| Crystal | Space group | Method | Density of electronic states at εF [per eV per atom] |
|---|---|---|---|
| MnRhV6 | Amm2 | r²SCAN | 0.56 |
| CaN4NiTa2 | Cmcm | r²SCAN | 0.25 |
| Gd2Ni7 | R-3m | r²SCAN | 0.78 |
| CaLa2Rh2 | P4/mbm | r²SCAN | 0.47 |
| BN4Zr5 | I4/m | r²SCAN | 0.26 |
| IrNi4Pd | P4/mmm | r²SCAN | 1.39 |
| PSn2 | Cmcm | r²SCAN | 0.31 |
| BiSn3Ti12 | Pmmm | r²SCAN | 0.78 |
| NiPd2Sb2 | Ibam | r²SCAN | 0.41 |
| SnVS2 | R-3m | r²SCAN | 0.49 |
| NbNi2TeSe | Pnma | r2SCAN+rVV10 | 0.59 |
| InMgSr4 | P4/mmm | r²SCAN | 0.58 |
| Cr12P7 | P-6 | r²SCAN | 0.45 |
| V2CoNi | P4/mmm | r²SCAN | 0.86 |
| AgBa4 | Pm-3m | r²SCAN | 0.71 |
| Ba5In2Sn | I4/mcm | r²SCAN | 0.48 |